DFT results

## a-SiO2 with an OH site density of 4.1 sites/nm², reaction O-H* + Ru(cymene)(chd) → O-Ru(cymene)(chd·H)* (Ru(cymene)(chd) = (1,3-cyclohexadiene)(p-cymene)ruthenium) at a full inhibitor layer of bis(dimethylamino)dimethylsilane (bound by SiMe2(NMe2)2 + H* → SiC4H12N* + C2H7N; 2.1 per nm²), lateral cell area: 1.45 nm²
ωB97M-V//r2SCAN+rVV10 results
remark: not checked against measurements; one patch of a glass that a learned potential made; the slab has a lower form
reaction energy to the adsorbed products, relative to the separated reactants: 0.17 eV

## wurtzite gallium mononitride, fluorine in an interstitial position neighboring gallium-site tin, charge 0, atom: F with 5 Ga at 2.00 to 2.60 Å, 1 Sn at 2.04 Å and 6 N at 2.30 to 2.48 Å, part of the defect
PBEsol ΔSCF on r2SCAN geometries results
remark: such values missed their lab check, which had only other elements
F 1s binding energy minus that of fluorine substituting for nitrogen in charge state +2: -2.50 eV

## InGaZnO4 (amorphous, 6.9 surface OH per nm²), surface Zn atom (bonded to 4 O; 1.5 Å below the adsorbate-free surface's top heavy atom) beside the adsorbed product of the step O-H* + O-Mg(C5H5)* → (O)2Mg* + CpH (earlier: MgCp2 binds at O-H and loses Cp as CpH), at a coverage of 0.86/nm²
HSE06 ΔSCF on r2SCAN+rVV10 geometries results
remark: its lab check passed, but had no case like this; one small patch, and a learned potential made the glass; the surface is metastable, as it has a lower form; the product may have lower forms
zinc 2p3/2 core-electron binding energy shift (ΔCEBE) from the same level in the substrate: 0.08 eV

## Ti vacancy on Si-terminated C49 TiSi2(021), ideal bulk termination
r2SCAN + transition-state theory with r2SCAN vibrations results
remark: this method missed its lab check on pure metals' adatoms; its lowest form is Si vacancy plus Ti vacancy plus Si adatom; a lower path may exist; another, rearranged cut of this plane is lower; this ideal face wouldn't be stable in equilibrium
log10 of the single-defect diffusivity transverse to [100] in cm² s⁻¹ at 300 °C: -27.3
log10 surface mass diffusivity δD [cm³/s], stoichiometric crystal, across [100], 100 °C: -58.6
log10 surface mass diffusivity δD [cm³/s], stoichiometric crystal, across [100], 300 °C: -40.8
log10 surface mass diffusivity δD [cm³/s], stoichiometric crystal, across [100], 400 °C: -35.8

## Co(PF3)2 on Co/Si-terminated CoSi(100)
rev-vdW-DF2 results
remark: a bond is so stretched that an adsorbate may be little more than its pieces; some starts fell apart, so it may be short-lived
net atoms-in-molecules (AIM) charge of the adsorbate: -0.45 e
adsorption-induced work function shift Δφ for a surface area of 1.17 nm² per adsorbate: 0.32 eV
top harmonic vibrational frequency of the adsorbed species: 822 cm⁻¹

## IrAl (space group Pm-3m), V_Ir–Cl complex, Cl coordination: 8 Al + 1 Ir, vacancy E_f included, Cl ref.: HCl with H2 evolved, Ir ref.: pure element
DFT (r2SCAN) results
remark: not checked against measurements; the real crystal is probably full of vacancies, unlike this ideal one
solution energy E_sol excluding zero-point energy: 5.54 eV
zero-point-corrected energy of solution ΔE_sol: 5.53 eV

## Si(001) surface covered with Si4O5N2, Si dangling bond (backed by three Si, a model of the Pb1 centre) near the interface, 1.0 Å into the Si from interface 2, total charge +1, reaction: Si-H → bare Si + H in a nearby bond
DFT (r2SCAN) results
remark: one path at one site in one model; the products have a lower arrangement; the same calculation in HSE06 missed its lab check
activation energy of the reverse reaction: 0.18 eV

## bare Au(111) surface, ordered monolayer of the thiol C7H8S (R-SH → RS* + ½ H2, R = benzyl), 3.43 molecules/nm², 1 per cell
rev-vdW-DF2 results
remark: not checked against measurements; without the herringbone reconstruction
substrate workfunction (WF) before SAM deposition: 5.46 eV

## clean Ir(111) surface, C atom (bonded to H and 2 C, and to Ir of the surface; one of 2 alike) of intact adsorbed Pt(MeCp)Me3, at a coverage of 0.98/nm²
r2SCAN on r2SCAN+rVV10 geometries results
ground-state Bader charge of C: -0.12 e
Bader atomic charge q(C) in the core-hole final state, hole charge counted: -1.06 e
gain in QTAIM electron population of the adsorbate due to the core hole (exaggerates the charge transfer): 0.88
initial-state ΔBE(C 1s) range across like atoms (max − min): 0.18 eV

## splitting of surface-bound HBr into adsorbed bromine and hydrogen atoms on W(110)
RPBE//rev-vdW-DF2 results
remark: the saddle is mainly another motion than the bond's breaking
activation energy (E_a) relative to the adsorbed reactant state: 0.15 eV
transition-state level on the energy profile, with the gas-phase reactant as zero: 0.15 eV

## formation of cyclo[CCH(O)CH2CH2CCHCHCH]* and H* from cyclo[CCH(O)CH2CH2CCHCH2CH]* on the Rh(211) facet
optB88-vdW//rev-vdW-DF2 results
remark: not checked against measurements
ΔE of reaction with adsorbates at infinite separation: -0.58 eV

## 4H-carborundum, carbon-site sulfur, 4H polytype, C(h) site, q = +2, no phonon-carrier scattering, defect concentration 1×10²⁰ cm⁻³, directionally averaged
HSE06 (partly with r2SCAN force constants) + T-matrix and Boltzmann transport results
remark: the same calculation in r2SCAN missed its lab check on dopants that give free carriers; the defect's scattering is probably a little low
200 K lattice thermal conductivity: 570 W/m·K
400 K lattice thermal conductivity: 207 W/m·K
600 K lattice thermal conductivity: 131 W/m·K

## two-atom system of uncharged Kr and Sr in free space, zero of energy at infinitely separated atoms, lowest electronic state obtained
scalar-relativistic LDA results
remark: not checked against measurements
interatomic potential energy U(r) at r = 0.7 Å: 681.6 eV
interatomic potential energy U(r) at r = 0.8 Å: 428.6 eV
interatomic potential energy U(r) at r = 0.9 Å: 283.7 eV
interatomic potential energy U(r) at r = 1 Å: 193.0 eV
interatomic potential energy U(r) at r = 1.1 Å: 133.3 eV
interatomic potential energy U(r) at r = 1.2 Å: 93.62 eV

## Langmuir–Hinshelwood step cyclo[C(CHC)CHCHCHCH](a) + O(a) → cyclo[C(CHC)CCHCHCH](a) + OH(a) over Ru(0001)
rev-vdW-DF2 results
remark: not checked against measurements
ΔE of reaction with adsorbates at infinite separation: 1.30 eV

## 2H-aluminium nitride, hydrogen in an interstitial position, charge 0, spin 1/2, about C3v symmetry, nucleus: Al with 4 N at 1.89 Å, 3.8 Å from the atom with the most spin, mean of 3 alike
r2SCAN on HSE06 geometries results
remark: this charge is never the stable one
²⁷Al quadrupolar coupling constant: 1.54 MHz
Voronoi atomic spin population ρ: 0.003 electrons

## (100)-cut slab of alpha-PbO2-type TiO2 (Pbcn) with 6 cationic layers and vacuum on both sides, indices based on a 4.5 × 5.5 × 4.9 Å unit cell, bare surfaces
r2SCAN+rVV10 results
remark: not checked against measurements
cation-plane spacing d(1–2), numbered from the outermost plane, mean of top and bottom: 2.239 Å
cation-plane spacing d(2–3), numbered from the outermost plane, mean of top and bottom: 2.256 Å
cation-plane spacing d(3–4), numbered from the outermost plane, mean of top and bottom: 2.262 Å

## layered hexagonal phase of Al0.67Sc0.33N with a lutetium cation fraction of 12.5%, constrained to stay flat, unstressed, disorder represented by a single Al26Sc16Lu6N48 quasirandom cell
HSE06 on r2SCAN+rVV10 geometries results
remark: not checked against measurements
E − E_wz: 72.7 meV per formula unit

## amorphous phase of In-Ga-Zn-O with 5:1:6 cation stoichiometry, O atom (bonded to 2 In and 1 Zn; 3.96 Å from the defect) at interstitial H (charge -1; as a hydroxyl; nearest metals Zn at 2.3 Å, In at 2.6 Å, In at 2.8 Å, Zn at 2.9 Å and In at 2.9 Å)
LAK on r2SCAN geometries results
remark: such values missed their lab check; a learned potential made the glass; it may ionize in a larger cell; metals trap two of the electrons, and in HSE06 such forms are almost never as stable as charge +1
NQCC C_Q for ¹⁷O: 2.86 MHz

## amorphous Si40C44H60 (SiC:H, [H] = 42 at.%), reaction Si-H + HCl → Si-Cl + H2 of one molecule with one Si-H bond, for one typical Si–H bond of length 1.51 Å, with Si bound to 1 H and 3 C and the departing H bound to 1 Si
r2SCAN+rVV10 results
remark: the glass is a bond-switching model
computed supercell bandgap at the Γ point prior to insertion of the molecule: 3.16 eV
computed E_g(Γ) of the cell in the reactant complex: 3.14 eV
computed E_g(Γ) at the transition state: 2.70 eV
computed cell bandgap at the Γ point after the reaction: 3.13 eV

## bond scission in CCC* to give C2* and a carbon adatom on the Al-terminated (110) facet of γ-TiAl
harmonic transition-state theory on r2SCAN+rVV10//rev-vdW-DF2 results
remark: the same calculation in rev-vdW-DF2 missed its lab check on barriers; the surface itself rearranges; a much lower path may exist; the slab's lower magnetic state isn't used
log10 of the forward rate coefficient in s⁻¹ at 200 °C: -5.0
log10 of the forward rate coefficient in s⁻¹ at 300 °C: -1.8
log10 of the forward rate coefficient in s⁻¹ at 400 °C: 0.5
log₁₀(k_−1/s⁻¹), reverse step, per site with θ = 1 for each reacting adsorbate, T = 300 °C: 1.9

## Si2H6 on the 2×1 reconstructed Ge(100) surface terminated by one H per dimer atom, not dissociated, surface concentration 0.78E14 cm-2
r2SCAN+rVV10 results
remark: not checked against measurements
adsorption energy, defined as E(adsorbate/surface) − E(surface) − E(free adsorbate): -0.37 eV

## monoclinic hafnium(IV) oxide (space group P21/c), hydrogen in an interstitial position neighboring hafnium-site lanthanum, overall spin moment 2 μB when the defect charge is +2, 1 μB when it is +1
hybrid DFT (HSE06) results
remark: the same atoms are lower as another defect; from an extrapolated curve; such values missed their lab check
E_rel (q = +2, from the q = +1 geometry): 1.05 eV
Huang–Rhys S of the final charge state +2 after a vertical transition at the geometry of charge state +1: 34

## bare wurtzite ZnO(10-10), ordered monolayer of the phosphonic acid C12H27O3P (R-PO(OH)2 → RPO3H* + H*, R = dodecyl, H* on a surface anion)
BEEF-vdW on rev-vdW-DF2 geometries results
remark: this kind of calculation missed its lab check; at one density or more, a proton has passed between the heads, so the equation gives their average form; at one density or more, protons moved, so the layer isn't quite the equation's product
molecular areal density of lowest energy per molecule (candidates 2.39, 2.98 and 3.98): 2.39 molecules/nm²

## GaN:O (P6₃mc) with [O] = 9.2×10²⁰ cm⁻³ (2.08% of N sites), neutral dopants in a periodic supercell, undoped r2SCAN lattice parameters, without SOC
DFT (r2SCAN) results
remark: not checked against measurements
ΔE_V on doping (host-core aligned): -0.047 eV
VBM spectral weight: 97 %
projection of the VBM state onto O: 0.4 %
ΔE_CBM (doped minus undoped, host cores aligned): -0.139 eV
retained spectral weight at the conduction band minimum (CBM): 98 %
O contribution to the conduction band minimum: 1.6 %

## polar orthorhombic (Pca21) ZrO2 with 6.25% Ce on the cation sites, the dopants filling adjacent cation planes in turn, normal to the b axis, Zr30Ce2O64 supercell, cell shape and volume relaxed to zero stress
r2SCAN+rVV10 results
lattice constant a: 5.289 Å
b: 5.088 Å
cell parameter c: 5.108 Å

## clean Mo(110) surface, reaction Ru(tmm)(CO)3 → Ru(tmm)(CO)2* + CO* (Ru(tmm)(CO)3 = tricarbonyl(trimethylenemethane)ruthenium) at a full inhibitor layer of 3-hexyne (bound by hexyne → C6H9* + ½ H2; 3.3 per nm²), lateral cell area: 1.54 nm²
optB88-vdW//r2SCAN+rVV10 results
remark: not checked against measurements
reaction energy to the adsorbed products, relative to the separated reactants: -0.39 eV

## splitting of a free, rearranged IrH2F2⁺ ion into neutral IrHF2 and a singly charged hydrogen cation
ωB97M-V//ωB97X-D3(BJ) results
remark: not checked against measurements
0 K dissociation energy: 6.56 eV

## Zr2Sb (space group I4/mmm), r2SCAN structure
r2SCAN + SOC results
ρλ along the a axis at constant λ: 14.3 ×10⁻¹⁶ Ω m²
(ρ₀λ)_c, constant mean free path: 31.4 ×10⁻¹⁶ Ω m²
resistivity × mean free path (constant MFP, based on direction-averaged conductivity): 17.4 ×10⁻¹⁶ Ω m²

## gas-phase reaction [In(NCO)3]2 → 2 In(NCO)3
r2SCAN-D4//PBE0-D3(BJ) results
remark: not checked against measurements
dissociation enthalpy at 298 K: 173.6 kJ/mol

## a shorted capacitor of polar (Pca21) ZrO2 (001) between Ta-ended TaC(111) electrodes, 8 cation planes thick, rock-salt TaC strained to fit the film, abrupt single-domain model, polarization counted from cubic fluorite
r2SCAN+rVV10 results
remark: the same calculation in HSE06 missed its lab check
Φ_n (P pointing away from the interface): 0.94 eV
electron SBH at the interface on the head side of the polarization vector: 1.51 eV
Φ_p (P pointing away from the interface): 3.49 eV
depth of the valence-band maximum below the electrode Fermi level (P toward the interface): 2.92 eV

## CoSi2 (space group Fm-3m), V on Co's site
DFT (r2SCAN) results
defect relaxation volume (192-site supercell): 8.5 Å3
minimum interatomic distance between the defect atom and Si: 2.35 Å
off-center displacement of the V defect atom: 0.52 Å
Bader net charge of the vanadium atom forming the defect: 0.69 e

## Si3N4(0001) (β phase, OH: 6.0 nm⁻², NH: 6.0 nm⁻²), N atom (in C8H25HfN4; bonded to 2 C and Hf; one of 3 alike) of reacted Hf(NMe2)4 (turned into C8H25HfN4 (with H from the slab, on O)), at a coverage of 0.67/nm²
r2SCAN ΔSCF on r2SCAN+rVV10 geometries results
remark: not checked against measurements; the surface is metastable, as it has a lower form; other products may be lower
N 1s XPS chemical shift vs. N bonded to 2 C and one Hf in gaseous tetrakis(dimethylamido)hafnium: -0.11 eV
initial-state N 1s binding energy shift (vs. N bound to 2 C and Hf in gaseous TDMAH): 0.74 eV
screening component of ΔE_B(N 1s) vs. N bound to 2 C and Hf in TDMAH vapor: -0.85 eV